Computed values

The (1 0 0) surface plane of rubidium lithium chloride (RbLiCl2) (Cmcm) (t_film = 10.2 Å) was studied in HLE16, where its IP equals 7.57 eV. Within HISS, the (1 0 0) surface plane of barium indium telluride (BaIn2Te4) (I422) (t_film = 4.2 Å) is found to have an IP of 6.16 eV. the Al3PAs2(1 0 0) surface (Cmc21) (t_film = 11.9 Å) was studied in r2SCAN meta-GGA, where its IP equals 5.80 eV. A sheet of Sc2Se3 was studied in HISS, where its IP equals 7.43 eV.